{"compound": "Ir3CoSi2", "space_group": "Pmc21, No. 26", "system": "(110)-oriented surface, 10.4 Å film", "method": "HSE", "theoretical E_g [eV]": 0.00}